Relaxed structures from a DFT study of F at the coincidence interface of Ru(0001) with β-Si3N4(0001)

They can include metastable forms and reference structures, such as a clean host or a free molecule. Learned potentials proposed many of the starting structures, and made any amorphous part.

A slab (FN96Ru150Si72), relaxed in r2SCAN with the first 67 atoms held:
319
Lattice="13.5215 0 0 -6.7608 11.71 0 0 0 35.77" pbc="T T F"
N 11.282 1.07 15.294
N 2.063 1.39 15.295
N 6.953 1.432 15.294
N 4.525 4.998 15.295
N 0.169 5.326 15.295
N 8.827 5.316 15.28
N -2.257 8.893 15.28
N 2.044 9.211 15.294
N 6.948 9.215 15.28
Si 5.221 1.648 15.429
Si -1.186 2.462 15.429
Si 9.543 3.704 15.356
Si -1.563 5.524 15.421
Si 5.563 6.399 15.421
Si 2.723 7.604 15.429
Si 5.194 9.401 15.356
Si -1.219 10.318 15.356
Si -4.003 11.5 15.421
N 4.496 0.027 15.486
N -2.228 3.9 15.486
N 4.488 7.787 15.486
N 9.013 0.001 16.692
Si 10.805 0.17 16.692
Si 7.971 1.469 16.692
N 8.974 2.833 16.679
N 2.252 3.904 16.69
Si 8.375 6.158 16.708
N -4.508 7.808 16.66
Si -2.761 8.08 16.708
Si 7.904 9.185 16.708
Si 1.502 10.075 16.692
N -0.181 10.261 16.679
N 4.724 10.329 16.679
Si 1.597 2.174 16.758
N -0.166 2.264 16.848
N 4.882 2.631 16.848
Si 4.079 4.202 16.758
Si 1.082 5.337 16.758
N 2.041 6.818 16.848
N -2.109 6.414 16.856
N 6.606 6.427 16.856
N -4.501 10.583 16.856
Ru -3.128 5.488 18.645
Ru 6.313 7.772 18.645
Ru -3.189 10.163 18.645
Ru 2.24 0.791 18.666
Ru -0.457 0.888 18.69
Ru 6.22 3.066 18.69
Ru 9.002 3.11 18.708
Ru 4.955 5.45 18.666
Ru 7.588 5.405 18.734
Ru -0.438 5.472 18.666
Ru -1.716 7.775 18.734
Ru 0.995 7.76 18.69
Ru -0.434 10.147 18.708
Ru -5.877 10.243 18.734
Ru 4.95 10.166 18.708
Ru 4.944 0.763 18.763
Ru 3.578 3.05 18.85
Ru -1.814 3.144 18.763
Ru 0.849 3.183 18.85
Ru 2.329 5.48 18.85
Ru -4.508 7.808 18.815
Ru 3.627 7.806 18.763
Ru 7.614 0.785 18.866
Ru 10.392 0.82 18.866
Ru 2.272 10.108 18.866
N 4.504 0.002 6.499
N -2.253 3.906 6.499
N 4.506 7.806 6.499
N 11.256 1.063 6.699
N 2.05 1.436 6.705
N 6.972 1.413 6.699
N 4.492 4.963 6.705
N 0.216 5.315 6.705
N 8.81 5.338 6.693
N -2.267 8.867 6.693
N 2.051 9.238 6.699
N 6.976 9.219 6.693
Si 2.809 0.046 6.943
Si 5.39 1.449 6.944
Si 12.079 2.415 6.944
Si 9.57 3.949 6.932
Si -1.367 5.352 6.943
Si 5.316 6.315 6.943
Si 2.81 7.849 6.944
Si 5.393 9.256 6.932
Si -1.444 10.22 6.932
Si 10.762 0.187 8.048
Si 7.977 1.423 8.048
Si 8.298 6.202 8.044
Si -2.76 7.992 8.044
Si 7.98 9.23 8.044
Si 1.539 10.103 8.048
N 9.013 0.001 8.076
Si 1.538 2.298 8.056
N 9.059 2.851 8.139
N 2.252 3.905 8.085
Si 4.001 4.089 8.056
Si 1.219 5.326 8.056
N -2.063 6.343 8.15
N 6.522 6.423 8.15
N -4.508 7.808 8.069
N 4.697 10.246 8.139
N -0.239 10.326 8.139
N -4.462 10.658 8.15
N 4.696 2.439 8.153
N -0.238 2.521 8.153
N 2.3 6.753 8.153
N 4.505 0.001 9.552
N 11.294 1.003 9.567
N 1.978 1.429 9.575
N 7.005 1.476 9.567
Si 5.248 1.623 9.622
Si -1.221 2.451 9.622
Si 9.491 3.737 9.605
N -2.255 3.905 9.552
N 4.533 4.905 9.575
N 8.739 5.332 9.561
N 0.246 5.38 9.575
Si -1.512 5.526 9.62
Si 5.539 6.354 9.62
Si 2.731 7.639 9.622
N 4.507 7.807 9.552
N -2.227 8.808 9.561
N 1.98 9.235 9.567
N 7.007 9.283 9.561
Si 5.249 9.43 9.605
Si -1.222 10.257 9.605
Si -4.031 11.544 9.62
N 9.013 0.001 11.017
Si 10.769 0.186 11.004
Si 7.976 1.429 11.004
Si 1.534 2.293 11.012
N -0.229 2.47 11.048
N 4.736 2.473 11.048
N 9.012 2.868 11.026
N 2.252 3.905 11.023
Si 4.007 4.088 11.012
Si 1.216 5.333 11.012
Si 8.294 6.198 10.997
N -2.024 6.376 11.045
N 6.531 6.372 11.045
N 2.251 6.771 11.048
N -4.508 7.808 11.003
Si -2.754 7.99 10.997
Si 7.979 9.236 10.997
Si 1.534 10.099 11.004
N -0.229 10.277 11.026
N 4.736 10.279 11.026
N -4.511 10.675 11.045
N 11.289 1.031 12.449
N 6.984 1.457 12.449
N 8.771 5.327 12.439
N -2.239 8.838 12.439
N 2.007 9.226 12.449
N 6.986 9.258 12.439
N 4.503 0.003 12.496
N 2.009 1.422 12.457
Si 5.223 1.619 12.5
Si -1.212 2.475 12.5
Si 9.512 3.72 12.466
N -2.252 3.906 12.496
N 4.524 4.935 12.457
N 0.224 5.357 12.457
Si -1.535 5.52 12.496
Si 5.545 6.377 12.496
Si 2.747 7.62 12.5
N 4.506 7.804 12.496
Si 5.224 9.419 12.466
Si -1.218 10.284 12.466
Si -4.014 11.527 12.496
N 9.013 0.001 13.915
Si 10.776 0.182 13.881
Si 7.975 1.437 13.882
Si 1.538 2.287 13.894
N -0.219 2.464 13.942
N 4.736 2.485 13.942
N 9.019 2.868 13.893
N 2.252 3.905 13.922
Si 4.011 4.094 13.894
Si 1.209 5.333 13.894
Si 8.296 6.196 13.872
N -2.031 6.381 13.939
N 6.539 6.376 13.939
N 2.241 6.765 13.943
N -4.508 7.808 13.894
Si -2.753 7.993 13.872
Si 7.975 9.235 13.872
Si 1.528 10.094 13.882
N -0.233 10.283 13.893
N 4.732 10.273 13.893
N -4.511 10.667 13.939
Ru 0.914 1.538 20.807
Ru 3.59 1.501 20.829
Ru 6.285 1.565 20.814
Ru 11.733 1.575 20.816
Ru -0.495 3.942 20.829
Ru 4.968 3.926 20.808
Ru 7.648 3.888 20.795
Ru 10.34 3.92 20.768
Ru 0.873 6.242 20.807
Ru 9.008 6.203 20.79
Ru 3.66 6.261 20.828
Ru -3.118 8.603 20.79
Ru -0.434 8.584 20.795
Ru 2.259 8.562 20.817
Ru 4.984 8.599 20.77
Ru 7.627 8.609 20.79
Ru -1.807 10.896 20.768
Ru 6.304 10.946 20.794
Ru 8.991 1.58 20.888
Ru 2.252 3.902 20.854
Ru -1.829 6.235 20.872
Ru 6.311 6.27 20.874
Ru -4.489 10.912 20.873
Ru 0.894 10.898 20.888
Ru 3.632 10.937 20.892
Ru 2.247 0.774 22.945
Ru 0.883 3.117 22.949
Ru 3.618 3.11 22.949
Ru -0.457 5.471 22.946
Ru 2.256 5.483 22.948
Ru 4.963 5.465 22.944
Ru 7.664 5.461 22.94
Ru 10.348 5.46 22.946
Ru -1.802 7.811 22.941
Ru 6.312 7.826 22.946
Ru -3.144 10.14 22.948
Ru 7.654 10.148 22.939
Ru 4.962 0.765 22.963
Ru 7.645 0.777 22.957
Ru 10.368 0.796 22.958
Ru 13.065 0.784 22.956
Ru 6.306 3.117 22.952
Ru 9.011 3.144 22.954
Ru 11.701 3.128 22.964
Ru 0.906 7.809 22.954
Ru 3.616 7.819 22.967
Ru 9.012 7.807 22.961
Ru -0.471 10.138 22.955
Ru 2.264 10.14 22.958
Ru 4.977 10.139 22.954
Ru 0.902 1.559 25.109
Ru 3.601 1.559 25.108
Ru 6.306 1.562 25.114
Ru 9.012 1.56 25.112
Ru 11.722 1.558 25.113
Ru -0.451 3.902 25.11
Ru 2.251 3.902 25.086
Ru 4.954 3.904 25.109
Ru 7.658 3.904 25.106
Ru 10.363 3.906 25.11
Ru -1.809 6.244 25.116
Ru 0.9 6.24 25.112
Ru 3.606 6.242 25.108
Ru 6.31 6.246 25.116
Ru 9.009 6.244 25.101
Ru -3.157 8.584 25.1
Ru -0.453 8.581 25.106
Ru 2.253 8.579 25.112
Ru 4.959 8.586 25.118
Ru 7.663 8.587 25.108
Ru -4.508 10.923 25.118
Ru -1.806 10.922 25.111
Ru 0.901 10.925 25.114
Ru 3.604 10.928 25.116
Ru 6.311 10.93 25.115
Ru 2.251 0.779 27.238
Ru 4.956 0.776 27.248
Ru 7.66 0.777 27.239
Ru 10.365 0.778 27.241
Ru 0.901 3.117 27.244
Ru 3.603 3.119 27.237
Ru 6.307 3.12 27.246
Ru 9.012 3.121 27.237
Ru -0.453 5.461 27.234
Ru 2.255 5.461 27.243
Ru 4.955 5.462 27.237
Ru 7.663 5.463 27.24
Ru 10.359 5.464 27.245
Ru -1.809 7.806 27.243
Ru 6.312 7.798 27.236
Ru -5.853 10.146 27.234
Ru -3.157 10.14 27.244
Ru -0.452 10.142 27.238
Ru 2.252 10.143 27.243
Ru 4.95 10.151 27.235
Ru -0.449 0.783 27.264
Ru 11.715 3.118 27.253
Ru -4.505 7.801 27.268
Ru 0.9 7.803 27.251
Ru 3.602 7.8 27.266
Ru 0.906 1.571 29.291
Ru 3.606 1.555 29.287
Ru 6.309 1.561 29.285
Ru 9.01 1.556 29.288
Ru 11.711 1.565 29.29
Ru -0.453 3.901 29.287
Ru 2.253 3.899 29.283
Ru 4.954 3.897 29.287
Ru 7.661 3.9 29.286
Ru 10.363 3.901 29.289
Ru -1.803 6.239 29.292
Ru 0.902 6.239 29.287
Ru 3.599 6.232 29.292
Ru 6.307 6.203 29.287
Ru 9.016 6.232 29.293
Ru -3.144 8.582 29.293
Ru -0.454 8.585 29.289
Ru 2.238 8.579 29.29
Ru 4.972 8.591 29.287
Ru 7.649 8.589 29.292
Ru -4.478 10.95 29.289
Ru -1.807 10.923 29.287
Ru 0.901 10.926 29.288
Ru 3.571 10.948 29.283
Ru 6.309 10.906 29.288
F 6.316 9.375 30.933

A slab (FN96Ru150Si72), relaxed in r2SCAN with the first 67 atoms held:
319
Lattice="13.5215 0 0 -6.7608 11.71 0 0 0 35.77" pbc="T T F"
N 11.282 1.07 15.294
N 2.063 1.39 15.295
N 6.953 1.432 15.294
N 4.525 4.998 15.295
N 0.169 5.326 15.295
N 8.827 5.316 15.28
N -2.257 8.893 15.28
N 2.044 9.211 15.294
N 6.948 9.215 15.28
Si 5.221 1.648 15.429
Si -1.186 2.462 15.429
Si 9.543 3.704 15.356
Si -1.563 5.524 15.421
Si 5.563 6.399 15.421
Si 2.723 7.604 15.429
Si 5.194 9.401 15.356
Si -1.219 10.318 15.356
Si -4.003 11.5 15.421
N 4.496 0.027 15.486
N -2.228 3.9 15.486
N 4.488 7.787 15.486
N 9.013 0.001 16.692
Si 10.805 0.17 16.692
Si 7.971 1.469 16.692
N 8.974 2.833 16.679
N 2.252 3.904 16.69
Si 8.375 6.158 16.708
N -4.508 7.808 16.66
Si -2.761 8.08 16.708
Si 7.904 9.185 16.708
Si 1.502 10.075 16.692
N -0.181 10.261 16.679
N 4.724 10.329 16.679
Si 1.597 2.174 16.758
N -0.166 2.264 16.848
N 4.882 2.631 16.848
Si 4.079 4.202 16.758
Si 1.082 5.337 16.758
N 2.041 6.818 16.848
N -2.109 6.414 16.856
N 6.606 6.427 16.856
N -4.501 10.583 16.856
Ru -3.128 5.488 18.645
Ru 6.313 7.772 18.645
Ru -3.189 10.163 18.645
Ru 2.24 0.791 18.666
Ru -0.457 0.888 18.69
Ru 6.22 3.066 18.69
Ru 9.002 3.11 18.708
Ru 4.955 5.45 18.666
Ru 7.588 5.405 18.734
Ru -0.438 5.472 18.666
Ru -1.716 7.775 18.734
Ru 0.995 7.76 18.69
Ru -0.434 10.147 18.708
Ru -5.877 10.243 18.734
Ru 4.95 10.166 18.708
Ru 4.944 0.763 18.763
Ru 3.578 3.05 18.85
Ru -1.814 3.144 18.763
Ru 0.849 3.183 18.85
Ru 2.329 5.48 18.85
Ru -4.508 7.808 18.815
Ru 3.627 7.806 18.763
Ru 7.614 0.785 18.866
Ru 10.392 0.82 18.866
Ru 2.272 10.108 18.866
N 4.504 0.002 6.498
N -2.253 3.906 6.498
N 4.506 7.806 6.498
N 11.256 1.063 6.698
N 2.05 1.436 6.705
N 6.972 1.413 6.699
N 4.492 4.963 6.705
N 0.216 5.314 6.705
N 8.81 5.338 6.692
N -2.268 8.867 6.692
N 2.051 9.238 6.699
N 6.976 9.219 6.692
Si 2.809 0.046 6.943
Si 5.39 1.449 6.944
Si 12.079 2.415 6.944
Si 9.57 3.949 6.932
Si -1.367 5.352 6.943
Si 5.316 6.315 6.943
Si 2.81 7.849 6.944
Si 5.393 9.256 6.932
Si -1.444 10.219 6.932
Si 10.762 0.187 8.048
Si 7.978 1.423 8.048
Si 8.298 6.202 8.044
Si -2.76 7.992 8.044
Si 7.98 9.23 8.044
Si 1.539 10.103 8.048
N 9.013 0.001 8.076
Si 1.538 2.298 8.056
N 9.059 2.851 8.138
N 2.252 3.905 8.086
Si 4.001 4.089 8.056
Si 1.219 5.327 8.056
N -2.063 6.343 8.149
N 6.522 6.423 8.149
N -4.508 7.808 8.07
N 4.698 10.246 8.138
N -0.239 10.326 8.139
N -4.462 10.658 8.149
N 4.696 2.439 8.153
N -0.238 2.521 8.153
N 2.3 6.753 8.153
N 4.505 0.001 9.552
N 11.294 1.003 9.567
N 1.978 1.429 9.575
N 7.005 1.476 9.567
Si 5.248 1.623 9.622
Si -1.221 2.451 9.622
Si 9.491 3.737 9.605
N -2.255 3.905 9.552
N 4.534 4.905 9.575
N 8.739 5.332 9.561
N 0.245 5.38 9.575
Si -1.512 5.526 9.62
Si 5.539 6.354 9.619
Si 2.731 7.639 9.622
N 4.507 7.807 9.552
N -2.228 8.808 9.561
N 1.98 9.235 9.567
N 7.007 9.283 9.561
Si 5.249 9.43 9.605
Si -1.222 10.257 9.605
Si -4.031 11.544 9.62
N 9.013 0.001 11.018
Si 10.769 0.186 11.004
Si 7.976 1.429 11.004
Si 1.534 2.293 11.012
N -0.229 2.47 11.049
N 4.736 2.473 11.049
N 9.012 2.868 11.026
N 2.252 3.905 11.024
Si 4.007 4.088 11.012
Si 1.216 5.333 11.012
Si 8.294 6.198 10.997
N -2.024 6.376 11.045
N 6.531 6.372 11.045
N 2.251 6.771 11.048
N -4.508 7.808 11.004
Si -2.754 7.99 10.997
Si 7.979 9.236 10.997
Si 1.534 10.099 11.004
N -0.229 10.276 11.026
N 4.736 10.279 11.026
N -4.511 10.676 11.045
N 11.289 1.031 12.449
N 6.984 1.457 12.449
N 8.771 5.327 12.439
N -2.239 8.838 12.439
N 2.007 9.226 12.449
N 6.986 9.258 12.439
N 4.503 0.003 12.496
N 2.009 1.422 12.457
Si 5.223 1.619 12.5
Si -1.212 2.475 12.5
Si 9.512 3.72 12.466
N -2.252 3.906 12.496
N 4.525 4.935 12.457
N 0.224 5.357 12.457
Si -1.535 5.52 12.496
Si 5.546 6.377 12.496
Si 2.747 7.62 12.5
N 4.506 7.804 12.496
Si 5.224 9.419 12.466
Si -1.218 10.284 12.466
Si -4.014 11.527 12.496
N 9.013 0.001 13.916
Si 10.776 0.182 13.881
Si 7.975 1.437 13.882
Si 1.538 2.287 13.894
N -0.219 2.464 13.943
N 4.736 2.485 13.943
N 9.019 2.868 13.893
N 2.252 3.905 13.922
Si 4.011 4.094 13.894
Si 1.209 5.333 13.894
Si 8.296 6.196 13.872
N -2.031 6.381 13.939
N 6.539 6.376 13.939
N 2.241 6.765 13.943
N -4.508 7.808 13.895
Si -2.753 7.993 13.872
Si 7.975 9.235 13.872
Si 1.528 10.094 13.882
N -0.233 10.283 13.893
N 4.732 10.273 13.893
N -4.511 10.667 13.939
Ru 0.915 1.54 20.809
Ru 3.59 1.503 20.83
Ru 6.286 1.566 20.815
Ru 11.732 1.577 20.817
Ru -0.496 3.944 20.827
Ru 4.968 3.926 20.808
Ru 7.648 3.888 20.795
Ru 10.339 3.92 20.769
Ru 0.873 6.242 20.807
Ru 9.008 6.203 20.79
Ru 3.66 6.261 20.828
Ru -3.118 8.603 20.791
Ru -0.434 8.585 20.795
Ru 2.259 8.563 20.817
Ru 4.985 8.6 20.77
Ru 7.627 8.611 20.791
Ru -1.807 10.897 20.767
Ru 6.303 10.945 20.795
Ru 8.99 1.581 20.888
Ru 2.253 3.902 20.855
Ru -1.828 6.235 20.871
Ru 6.312 6.271 20.872
Ru -4.489 10.912 20.869
Ru 0.894 10.899 20.888
Ru 3.633 10.937 20.889
Ru 2.248 0.775 22.944
Ru 13.065 0.785 22.947
Ru 0.884 3.119 22.949
Ru 3.617 3.112 22.949
Ru -0.456 5.472 22.944
Ru 2.256 5.483 22.948
Ru 4.963 5.466 22.944
Ru 7.664 5.462 22.94
Ru 10.347 5.46 22.947
Ru -1.803 7.812 22.941
Ru 6.311 7.825 22.947
Ru -3.144 10.141 22.946
Ru 7.655 10.149 22.94
Ru 4.961 0.766 22.965
Ru 7.645 0.778 22.959
Ru 10.367 0.799 22.958
Ru 6.306 3.119 22.954
Ru 9.011 3.146 22.954
Ru 11.699 3.128 22.964
Ru 0.906 7.809 22.954
Ru 3.617 7.819 22.965
Ru 9.011 7.807 22.959
Ru -0.471 10.139 22.955
Ru 2.264 10.141 22.957
Ru 4.977 10.14 22.954
Ru 0.904 1.563 25.112
Ru 3.598 1.559 25.112
Ru 6.305 1.564 25.113
Ru 9.014 1.561 25.117
Ru 11.72 1.562 25.116
Ru -0.452 3.903 25.104
Ru 2.249 3.901 25.091
Ru 4.953 3.905 25.111
Ru 7.658 3.906 25.107
Ru 10.364 3.905 25.115
Ru -1.807 6.244 25.114
Ru 0.898 6.241 25.11
Ru 3.606 6.242 25.109
Ru 6.309 6.248 25.114
Ru 9.009 6.244 25.103
Ru -3.155 8.585 25.101
Ru -0.453 8.584 25.105
Ru 2.251 8.581 25.113
Ru 4.96 8.592 25.115
Ru 7.66 8.592 25.105
Ru -4.508 10.925 25.111
Ru -1.807 10.924 25.111
Ru 0.901 10.926 25.114
Ru 3.606 10.929 25.111
Ru 6.311 10.928 25.111
Ru -0.451 0.78 27.22
Ru 2.254 0.786 27.246
Ru 4.954 0.778 27.25
Ru 7.661 0.78 27.24
Ru 10.362 0.786 27.25
Ru 0.904 3.12 27.25
Ru 3.606 3.121 27.24
Ru 6.306 3.122 27.249
Ru 9.007 3.125 27.24
Ru -0.453 5.463 27.237
Ru 2.252 5.462 27.241
Ru 4.956 5.463 27.237
Ru 7.661 5.465 27.24
Ru 10.361 5.464 27.242
Ru -1.806 7.806 27.237
Ru 0.896 7.804 27.246
Ru 6.31 7.804 27.242
Ru -3.157 10.143 27.243
Ru -0.453 10.143 27.238
Ru 2.25 10.147 27.242
Ru 4.962 10.143 27.25
Ru 7.657 10.139 27.249
Ru 11.709 3.121 27.259
Ru 3.607 7.805 27.251
Ru 9.011 7.805 27.253
Ru 0.897 1.561 29.298
Ru 3.61 1.563 29.289
Ru 6.309 1.559 29.287
Ru 9.006 1.564 29.289
Ru 11.719 1.559 29.297
Ru -0.454 3.948 29.278
Ru 2.257 3.902 29.282
Ru 4.956 3.901 29.29
Ru 7.658 3.904 29.289
Ru 10.356 3.905 29.29
Ru -1.806 6.243 29.293
Ru 0.905 6.242 29.288
Ru 3.603 6.244 29.287
Ru 6.306 6.239 29.296
Ru 9.012 6.244 29.288
Ru -3.159 8.583 29.29
Ru -0.455 8.585 29.283
Ru 2.251 8.58 29.287
Ru 4.958 8.581 29.29
Ru 7.661 8.58 29.291
Ru -4.47 10.905 29.283
Ru -1.806 10.927 29.287
Ru 0.9 10.93 29.288
Ru 3.563 10.905 29.279
Ru 6.31 10.93 29.296
F 13.059 0.758 30.916

A slab (FN96Ru150Si72), relaxed in r2SCAN with the first 67 atoms held:
319
Lattice="13.5215 0 0 -6.7608 11.71 0 0 0 35.77" pbc="T T F"
N 11.282 1.07 15.294
N 2.063 1.39 15.295
N 6.953 1.432 15.294
N 4.525 4.998 15.295
N 0.169 5.326 15.295
N 8.827 5.316 15.28
N -2.257 8.893 15.28
N 2.044 9.211 15.294
N 6.948 9.215 15.28
Si 5.221 1.648 15.429
Si -1.186 2.462 15.429
Si 9.543 3.704 15.356
Si -1.563 5.524 15.421
Si 5.563 6.399 15.421
Si 2.723 7.604 15.429
Si 5.194 9.401 15.356
Si -1.219 10.318 15.356
Si -4.003 11.5 15.421
N 4.496 0.027 15.486
N -2.228 3.9 15.486
N 4.488 7.787 15.486
N 9.013 0.001 16.692
Si 10.805 0.17 16.692
Si 7.971 1.469 16.692
N 8.974 2.833 16.679
N 2.252 3.904 16.69
Si 8.375 6.158 16.708
N -4.508 7.808 16.66
Si -2.761 8.08 16.708
Si 7.904 9.185 16.708
Si 1.502 10.075 16.692
N -0.181 10.261 16.679
N 4.724 10.329 16.679
Si 1.597 2.174 16.758
N -0.166 2.264 16.848
N 4.882 2.631 16.848
Si 4.079 4.202 16.758
Si 1.082 5.337 16.758
N 2.041 6.818 16.848
N -2.109 6.414 16.856
N 6.606 6.427 16.856
N -4.501 10.583 16.856
Ru -3.128 5.488 18.645
Ru 6.313 7.772 18.645
Ru -3.189 10.163 18.645
Ru 2.24 0.791 18.666
Ru -0.457 0.888 18.69
Ru 6.22 3.066 18.69
Ru 9.002 3.11 18.708
Ru 4.955 5.45 18.666
Ru 7.588 5.405 18.734
Ru -0.438 5.472 18.666
Ru -1.716 7.775 18.734
Ru 0.995 7.76 18.69
Ru -0.434 10.147 18.708
Ru -5.877 10.243 18.734
Ru 4.95 10.166 18.708
Ru 4.944 0.763 18.763
Ru 3.578 3.05 18.85
Ru -1.814 3.144 18.763
Ru 0.849 3.183 18.85
Ru 2.329 5.48 18.85
Ru -4.508 7.808 18.815
Ru 3.627 7.806 18.763
Ru 7.614 0.785 18.866
Ru 10.392 0.82 18.866
Ru 2.272 10.108 18.866
N 4.504 0.002 6.499
N -2.253 3.906 6.499
N 4.506 7.806 6.499
N 11.256 1.063 6.699
N 2.05 1.436 6.705
N 6.972 1.413 6.699
N 4.492 4.963 6.705
N 0.216 5.315 6.705
N 8.81 5.338 6.693
N -2.267 8.867 6.693
N 2.051 9.238 6.699
N 6.976 9.219 6.693
Si 2.809 0.046 6.944
Si 5.39 1.449 6.945
Si 12.079 2.415 6.945
Si 9.57 3.949 6.933
Si -1.367 5.352 6.944
Si 5.316 6.315 6.944
Si 2.81 7.849 6.945
Si 5.393 9.256 6.933
Si -1.444 10.219 6.933
Si 10.762 0.187 8.048
Si 7.978 1.423 8.049
Si 8.298 6.202 8.045
Si -2.76 7.992 8.045
Si 7.98 9.23 8.045
Si 1.539 10.103 8.048
N 9.013 0.001 8.076
Si 1.538 2.298 8.057
N 9.059 2.851 8.139
N 2.252 3.905 8.086
Si 4.001 4.089 8.057
Si 1.219 5.326 8.057
N -4.508 7.808 8.07
N 4.697 10.246 8.139
N -0.239 10.326 8.139
N 4.696 2.439 8.154
N -0.238 2.521 8.154
N -2.063 6.343 8.15
N 6.522 6.423 8.15
N 2.3 6.753 8.154
N -4.462 10.658 8.15
N 4.505 0.001 9.552
N 11.294 1.003 9.568
N 1.978 1.429 9.575
N 7.005 1.476 9.568
Si 5.248 1.623 9.623
Si -1.221 2.451 9.623
Si 9.491 3.737 9.606
N -2.255 3.905 9.552
N 4.534 4.905 9.575
N 8.739 5.332 9.562
N 0.246 5.38 9.575
Si -1.512 5.526 9.62
Si 5.539 6.354 9.62
Si 2.731 7.639 9.623
N 4.507 7.807 9.552
N -2.227 8.808 9.562
N 1.98 9.235 9.568
N 7.007 9.283 9.562
Si 5.249 9.43 9.606
Si -1.222 10.257 9.606
Si -4.031 11.544 9.62
N 9.013 0.001 11.018
Si 10.769 0.186 11.004
Si 7.976 1.429 11.005
Si 1.534 2.293 11.013
N -0.229 2.47 11.049
N 4.736 2.473 11.049
N 9.012 2.868 11.026
N 2.252 3.905 11.024
Si 4.007 4.088 11.013
Si 1.216 5.333 11.013
Si 8.294 6.198 10.998
N -2.024 6.376 11.046
N 6.531 6.372 11.046
N 2.251 6.771 11.049
N -4.508 7.808 11.004
Si -2.754 7.99 10.998
Si 7.979 9.236 10.998
Si 1.534 10.099 11.004
N -0.229 10.277 11.026
N 4.736 10.279 11.026
N -4.511 10.675 11.046
N 11.289 1.031 12.45
N 6.984 1.457 12.45
N 8.771 5.327 12.44
N -2.239 8.838 12.44
N 2.007 9.226 12.449
N 6.986 9.258 12.44
N 4.503 0.003 12.497
N 2.009 1.422 12.458
Si 5.223 1.619 12.5
Si -1.212 2.475 12.5
Si 9.512 3.72 12.467
N -2.252 3.906 12.496
N 4.524 4.935 12.458
N 0.224 5.357 12.458
Si -1.535 5.52 12.496
Si 5.546 6.377 12.496
Si 2.747 7.62 12.5
N 4.506 7.804 12.497
Si 5.224 9.419 12.467
Si -1.218 10.284 12.467
Si -4.014 11.527 12.496
N 9.013 0.001 13.916
Si 10.776 0.182 13.882
Si 7.975 1.437 13.882
Si 1.538 2.287 13.895
N -0.219 2.464 13.943
N 4.736 2.485 13.943
N 9.019 2.868 13.893
N 2.252 3.905 13.923
Si 4.011 4.094 13.895
Si 1.209 5.333 13.895
Si 8.296 6.196 13.872
N -2.031 6.381 13.939
N 6.539 6.376 13.939
N 2.241 6.765 13.943
N -4.508 7.808 13.895
Si -2.753 7.993 13.872
Si 7.975 9.235 13.872
Si 1.528 10.094 13.882
N -0.233 10.283 13.894
N 4.732 10.273 13.893
N -4.511 10.667 13.939
Ru 0.914 1.539 20.808
Ru 3.591 1.504 20.831
Ru 6.286 1.566 20.816
Ru 11.734 1.576 20.816
Ru -0.495 3.943 20.828
Ru 4.967 3.924 20.808
Ru 7.648 3.887 20.795
Ru 10.339 3.92 20.768
Ru 0.873 6.242 20.806
Ru 9.008 6.203 20.79
Ru 3.661 6.261 20.828
Ru -3.119 8.603 20.792
Ru -0.434 8.583 20.796
Ru 2.259 8.562 20.817
Ru 4.985 8.6 20.77
Ru 7.627 8.61 20.791
Ru -1.806 10.896 20.767
Ru 6.304 10.945 20.793
Ru 8.991 1.581 20.889
Ru 2.252 3.901 20.853
Ru -1.829 6.234 20.872
Ru 6.312 6.271 20.872
Ru -4.49 10.912 20.872
Ru 0.895 10.898 20.889
Ru 3.634 10.936 20.889
Ru 2.248 0.775 22.943
Ru 0.882 3.118 22.949
Ru 3.617 3.111 22.95
Ru -0.457 5.472 22.944
Ru 2.255 5.483 22.948
Ru 4.963 5.465 22.945
Ru 7.665 5.461 22.94
Ru 10.348 5.46 22.946
Ru -1.803 7.812 22.938
Ru 6.312 7.825 22.948
Ru -3.144 10.14 22.945
Ru 7.656 10.15 22.942
Ru 4.961 0.765 22.963
Ru 7.646 0.777 22.956
Ru 10.369 0.797 22.958
Ru 13.065 0.785 22.954
Ru 6.306 3.118 22.954
Ru 9.012 3.145 22.954
Ru 11.701 3.128 22.964
Ru -4.508 7.807 22.96
Ru 0.905 7.809 22.954
Ru 3.615 7.819 22.965
Ru -0.471 10.138 22.953
Ru 2.264 10.141 22.958
Ru 4.976 10.141 22.955
Ru 0.904 1.561 25.109
Ru 3.604 1.557 25.112
Ru 6.303 1.56 25.117
Ru 9.01 1.561 25.112
Ru 11.721 1.562 25.115
Ru -0.452 3.904 25.11
Ru 2.252 3.902 25.086
Ru 4.953 3.902 25.111
Ru 7.658 3.905 25.105
Ru 10.362 3.906 25.112
Ru -1.808 6.247 25.114
Ru 0.898 6.241 25.11
Ru 3.605 6.241 25.108
Ru 6.31 6.247 25.113
Ru 9.01 6.243 25.102
Ru -3.154 8.589 25.106
Ru -0.455 8.588 25.11
Ru 2.249 8.581 25.113
Ru 4.96 8.588 25.111
Ru 7.662 8.589 25.102
Ru -4.504 10.924 25.12
Ru -1.807 10.923 25.112
Ru 0.896 10.925 25.118
Ru 3.604 10.928 25.114
Ru 6.311 10.928 25.107
Ru -0.449 0.779 27.248
Ru 2.249 0.782 27.235
Ru 7.663 0.781 27.238
Ru 10.364 0.779 27.24
Ru 0.899 3.12 27.24
Ru 3.601 3.119 27.247
Ru 9.01 3.121 27.24
Ru -0.454 5.463 27.237
Ru 2.252 5.462 27.238
Ru 4.956 5.464 27.232
Ru 7.661 5.464 27.237
Ru 10.363 5.465 27.241
Ru -1.807 7.802 27.238
Ru 3.606 7.803 27.247
Ru 6.31 7.805 27.238
Ru -3.155 10.146 27.25
Ru -0.455 10.147 27.248
Ru 2.253 10.148 27.247
Ru 4.958 10.148 27.238
Ru 7.66 10.146 27.246
Ru 4.955 0.773 27.257
Ru 6.309 3.121 27.254
Ru 11.716 3.122 27.252
Ru 0.897 7.8 27.254
Ru 9.013 7.802 27.259
Ru 0.893 1.567 29.293
Ru 3.595 1.592 29.282
Ru 6.317 1.594 29.282
Ru 9.017 1.562 29.292
Ru 11.718 1.558 29.287
Ru -0.454 3.901 29.287
Ru 2.251 3.898 29.282
Ru 4.952 3.905 29.284
Ru 7.662 3.899 29.288
Ru 10.363 3.903 29.287
Ru -1.804 6.237 29.297
Ru 0.901 6.241 29.29
Ru 3.604 6.243 29.286
Ru 6.306 6.242 29.291
Ru 9.013 6.241 29.291
Ru -3.183 8.562 29.284
Ru -0.429 8.562 29.281
Ru 2.256 8.578 29.283
Ru 4.958 8.586 29.286
Ru 7.654 8.58 29.286
Ru -4.545 10.918 29.286
Ru -1.805 10.921 29.311
Ru 0.935 10.918 29.281
Ru 3.601 10.93 29.29
Ru 6.31 10.926 29.288
F -1.823 10.893 31.246
